Simulation summary

Crystal & Case & Functional & Remark & Removal energy (at the easiest site found, with any ligands taken from the surface) [eV] \\
\hline
4H-SiC(0001), with one H on each top Si atom, after adsorbing 6.1 HF per nm² & removal of one surface atom as SiF4(g), in-plane supercell area: 0.98 nm2 & r2SCAN+rVV10 & not checked against measurements; a rebuilt layer, which a real surface needn't reach; an upper bound; on the hexagonally stacked one of this polytype's two terraces & 3.38 \\
Si(111)-Cl surface with 3.5 nm⁻² of additional adsorbed Cl on top of one Cl per top Si atom & removal of one surface atom as SiCl2(g), in-plane supercell area: 1.15 nm2 & HSE06//r2SCAN+rVV10 & not checked against measurements; a rebuilt layer, which a real surface needn't reach; an upper bound & 1.39 \\
initially bare Si0.5Ge0.5(100), with buckled dimers (p(2×2)), after adsorbing 6.5 HCl per nm² & removal of one surface atom as GeCl4(g), in-plane supercell area: 1.23 nm2 & RPBE//r2SCAN+rVV10 & not checked against measurements; a rebuilt layer, which a real surface needn't reach; an upper bound; one random arrangement of the alloy & 3.19 \\
Br-covered Cu(110) at a coverage of 16.7 Br atoms/nm², starting from the clean surface & removal of one surface atom as Cu(g), in-plane supercell area: 0.72 nm2 & RPBE//r2SCAN+rVV10 & not checked against measurements; a rebuilt layer, which a real surface needn't reach; an upper bound & 3.73 \\
initially bare Al(100), after adsorbing 12.6 O per nm² & removal of one surface atom as Al(g), 1.27 nm² cell & r2SCAN+rVV10 & not checked against measurements; a rebuilt layer, which a real surface needn't reach; an upper bound & 6.07 \\
1.9 HF/nm² adsorbed on hydroxylated monoclinic HfO$_2$(001) with an initial bridging-OH coverage of 7.6 nm⁻² & removal of one surface atom as H2O(g), in-plane supercell area: 1.05 nm2 & rev-vdW-DF2//r2SCAN+rVV10 & not checked against measurements; an upper bound & 1.18 \\
fluorinated alpha-Al$_2$O$_3$(0001) with 15.3 bridging F/nm², following adsorption of 1.5 HF/nm² & removal of one surface atom as AlF3(g), in-plane supercell area: 1.37 nm2 & RPBE//r2SCAN+rVV10 & not checked against measurements; a rebuilt layer, which a real surface needn't reach; an upper bound & 1.79 \\
fluorinated bixbyite In2O3(111), with 3.4 bridging F per nm², after replacing 0.6 O per nm² by 2 F each & removal of one surface atom as InF3(g), 1.78 nm² cell & RPBE//r2SCAN+rVV10 & not checked against measurements; an upper bound & 4.85 \\
initially bare diamond(100), with symmetric dimers (2×1), after adsorbing 4.0 O per nm² & removal of one surface atom as CO2(g), 1.01 nm² cell & RPBE//r2SCAN+rVV10 & not checked against measurements; a rebuilt layer, which a real surface needn't reach; an upper bound; its electronic state is in doubt; r2SCAN+rVV10's magnetism here may be an artefact & 0.79 \\
initially bare (110)-oriented InP after a surface uptake of 8.2 × 10¹⁴ HF/cm² & removal of one surface atom as In(g), in-plane supercell area: 1.47 nm2 & RPBE//r2SCAN+rVV10 & not checked against measurements; a rebuilt layer, which a real surface needn't reach; an upper bound & 3.85 \\
NiAl(110) slab, initially bare, with N surface coverage of 4.3 atoms per square nanometre & removal of one surface atom as Ni(g), in-plane supercell area: 0.92 nm2 & RPBE//r2SCAN+rVV10 & not checked against measurements; a rebuilt layer, which a real surface needn't reach; an upper bound & 4.83 \\
surface obtained by adsorbing 7.8 HF per nm² on the bare (101) face of anatase TiO$_2$ & removal of one surface atom as H2O(g), in-plane supercell area: 1.16 nm2 & r2SCAN+rVV10 & not checked against measurements; a rebuilt layer, which a real surface needn't reach; an upper bound & 0.87 \\
rearranged form of amorphous SiO2 with free OH, after adsorbing 4.1 HF per nm² & removal of one surface atom as SiF4(g), 1.45 nm² cell & r2SCAN+rVV10 & not checked against measurements; a rebuilt layer, which a real surface needn't reach; an upper bound; one patch of a glass that a learned potential made & 7.82 \\
RuAl(110) slab, initially bare, with F surface coverage of 8.0 atoms per square nanometre & removal of one surface atom as AlF3(g), in-plane supercell area: 1.00 nm2 & rev-vdW-DF2//r2SCAN+rVV10 & not checked against measurements; a rebuilt layer, which a real surface needn't reach; an upper bound; r2SCAN+rVV10's magnetism here may be an artefact & 3.76 \\
amorphous InGaZnO$_4$ with 12.0 HBr nm⁻² adsorbed on the clean surface & removal of one surface atom as ZnBr2(g), in-plane supercell area: 1.16 nm2 & r2SCAN+rVV10 & not checked against measurements; a rebuilt layer, which a real surface needn't reach; an upper bound; one patch of a glass that a learned potential made & 1.64 \\
Cl-covered Mo(100) at a coverage of 10.1 Cl atoms/nm², starting from the clean surface & removal of one surface atom as Mo(g), in-plane supercell area: 0.79 nm2 & r2SCAN+rVV10 & not checked against measurements; an upper bound; r2SCAN+rVV10's magnetism here may be an artefact & 6.61 \\